Calculated properties

harmonic transition-state theory on rev-vdW-DF2 run on *RhCl(PF3)2 + *Al → *Rh(PF3)2 + *AlCl on Rh(211) (remark: this method missed its lab check on barriers; the barrier may be far too high, as the path may not begin at the reactant's lowest pose; only an estimate, as no saddle converged) finished: base-10 logarithm of the per-site reverse rate constant in s⁻¹ at 300 °C and unit coverages = 4.5
harmonic transition-state theory on r2SCAN+rVV10//rev-vdW-DF2 run on reaction Mo(N(CH3)2)* + H* → Mo* + HN(CH3)2* on Mo(111) (remark: the same calculation in rev-vdW-DF2 missed its lab check on barriers) finished: base-10 logarithm of the per-site reverse rate constant in s⁻¹ at 300 °C and unit coverages = 7.7
harmonic transition-state theory on r2SCAN+rVV10//rev-vdW-DF2 run on CH2NC* → CH2* + CN* on the Mo/N-terminated β-Mo2N(001) surface (remark: the same calculation in rev-vdW-DF2 missed its lab check on barriers) finished: base-10 logarithm of the per-site reverse rate constant in s⁻¹ at 300 °C and unit coverages = -2.0
harmonic transition-state theory on r2SCAN+rVV10//rev-vdW-DF2 run on SiBrI(ads) → SiI(ads) + Br(ads) on C54-TiSi2(131) (Si/Ti termination, a < b < c) (remark: the same calculation in rev-vdW-DF2 missed its lab check on barriers; the surface itself rearranges; a lower minimum than the products' lies just after the saddle; the barrier may be far too high, as the path may not begin at the reactant's lowest pose; the saddle is mainly another motion than the bond's breaking) finished: base-10 logarithm of the per-site reverse rate constant in s⁻¹ at 300 °C and unit coverages = 4.7
harmonic transition-state theory on r2SCAN+rVV10//rev-vdW-DF2 run on H2* → 2 H* on O-precovered Ru(0001) (11.8 O/nm²), in-plane cell area 1.02 nm² (remark: the same calculation in rev-vdW-DF2 missed its lab check on clean surfaces' barriers) finished: base-10 logarithm of the per-site reverse rate constant in s⁻¹ at 300 °C and unit coverages = 9.2, log10 γ (reaction probability per gas-phase collision with the surface, no blocking by the layer, 300 °C) = -1.8
harmonic transition-state theory on optB88-vdW//rev-vdW-DF2 run on CHC dissociation into CH and atomic C on the Al-terminated (001) surface of θ-CuAl2 (remark: the same calculation in rev-vdW-DF2 missed its lab check on barriers) finished: base-10 logarithm of the per-site reverse rate constant in s⁻¹ at 300 °C and unit coverages = -0.7
harmonic transition-state theory on RPBE//rev-vdW-DF2 run on SiH2I2* → SiHI2* + H* on O-precovered, Si-terminated tetragonal MoSi2(112) (12.1 O/nm²), in-plane cell area 1.24 nm² (remark: the surface itself rearranges; the layer has a lower arrangement that the search missed; may include a further rebuilding of the surface) finished: base-10 logarithm of the per-site reverse rate constant in s⁻¹ at 300 °C and unit coverages = -0.1
harmonic transition-state theory on RPBE//rev-vdW-DF2 run on the reaction NH2* + O* → NH* + OH* on Si-terminated tetragonal WSi2(112) finished: base-10 logarithm of the per-site reverse rate constant in s⁻¹ at 300 °C and unit coverages = 3.6
harmonic transition-state theory on r2SCAN+rVV10//rev-vdW-DF2 run on loss of one I atom from adsorbed AlClI to the Al/Rh-terminated RhAl(110) surface, leaving AlCl* and I* (remark: the same calculation in rev-vdW-DF2 missed its lab check on barriers; DFT didn't follow the whole path) finished: base-10 logarithm of the per-site reverse rate constant in s⁻¹ at 300 °C and unit coverages = 5.9
harmonic transition-state theory on optB88-vdW//rev-vdW-DF2 run on the reaction SiCl2I* → SiClI* + Cl* on Ni/Si-terminated NiSi(111) (remark: the same calculation in rev-vdW-DF2 missed its lab check on barriers; the surface itself rearranges; a bond is so stretched that an adsorbate may be little more than its pieces) finished: base-10 logarithm of the per-site reverse rate constant in s⁻¹ at 300 °C and unit coverages = 5.5
harmonic transition-state theory on rev-vdW-DF2 run on surface reaction Al(C2H5)3(ads) + CoCl2(ads) → Al(C2H5)3Cl(ads) + CoCl(ads) on Al/Co-terminated CoAl(110) (remark: this method missed its lab check on barriers; the program warned about an electronic state; only an estimate, as no saddle converged) finished: base-10 logarithm of the per-site reverse rate constant in s⁻¹ at 300 °C and unit coverages = 12.3
harmonic transition-state theory on rev-vdW-DF2 run on surface step Si3H8* + Cl* ⟶ SiH3SiH2SiH2* + HCl* on CoSi2(111) terminated by Si (remark: this method missed its lab check on barriers; a pose with a barely broken bond is lower; a lower path, on which other bonds change too, may exist; DFT didn't follow the whole path) finished: base-10 logarithm of the per-site reverse rate constant in s⁻¹ at 300 °C and unit coverages = 4.7